DFT results

B on Si's site near the interface of SiO2 on Si3N4, 0.8 Å into the amorphous SiO2 from interface 2, at a site bonded to 1 N + 3 O / HSE (remark: one site in one model; this method missed its lab check) / (0/-1) charge transition level above the VBM of amorphous Si3N4 0.36 eV / depth of the (0/-1) defect level below the conduction band edge of amorphous Si3N4 4.08 eV / (0/-1) charge transition level above the VBM of amorphous SiO2 2.70 eV / depth of the (0/-1) defect level below the conduction band edge of amorphous SiO2 4.78 eV